[r²SCAN+rVV10//rev-vdW-DF2] AlF2 on Rh(111) (remark: the same calculation in rev-vdW-DF2 missed its lab check; the slab's lower magnetic state isn't used): E_form (ref. Al(s), HF(g), H2(g)) = -4.33 eV
[RPBE] W adatom on the bcc W(321) surface, ideal cut (remark: not checked against measurements): formation energy with respect to the bulk = 0.73 eV
[HISS] substitutional N at the O site in a-InGaZnO with In:Ga:Zn = 4:1:1, at an O site originally bonded to Ga at 2.00 Å, Zn at 2.07 Å, In at 2.27 Å, In at 2.30 Å, Fermi level at the conduction band minimum, against ½N2 and ½O2 (remark: a learned potential made the glass; not checked against measurements, and a related check on crystals missed; a single hole may be bound too weakly; one site in one model; includes a lasting rearrangement of the glass): formation energy in charge state 0 = 5.10 eV
[HSE06] substitutional N at the O site in a-InGaZnO with In:Ga:Zn = 2:1:1, at an O site originally bonded to Zn at 1.99 Å, Zn at 2.02 Å, In at 2.15 Å, In at 2.17 Å, Fermi level at the conduction band minimum, against ½N2 and ½O2 (remark: a learned potential made the glass; not checked against measurements, and a related check on crystals missed; one site in one model): formation energy in charge state +1 = 6.38 eV, formation energy in charge state -1 = 3.97 eV
[HISS] chlorine interstitial (Cl_i) in amorphous Ga-Zn oxide with Ga:Zn = 1:5, at a site where it rests at charge -1 as a chloride ion, with Cl bonded to Zn at 2.37 Å, Zn at 2.41 Å, Zn at 2.81 Å, Fermi level at the conduction band minimum, against ½Cl2 (remark: a learned potential made the glass; not checked against measurements; one site in one model): formation energy in charge state -1 = -1.88 eV
[r²SCAN+rVV10//rev-vdW-DF2] Ru(cyclo[CCHCHCHCH]) adsorbed on Al-terminated RuAl(100) (remark: the same calculation in rev-vdW-DF2 missed its lab check): E_form (ref. Ru(s), CH4(g), H2(g)) = 6.87 eV
[HISS] hydrogen interstitial (H_i) in amorphous In-Ga oxide with In:Ga = 1:2, mean over sites, Fermi level at the conduction band minimum, against ½H2 (remark: a learned potential made the glass; not checked against measurements; some of its traps are shallow in r2SCAN, and may ionise in a larger cell): formation energy in charge state -1 = 0.33 eV
[RPBE//rev-vdW-DF2] cyclo[CCHCHCHCH] adsorbed on Ni/Si-terminated NiSi(010) (axes b < a < c) (remark: the same calculation in rev-vdW-DF2 missed its lab check): formation energy (reference species: CH4(g), H2(g)) = 6.47 eV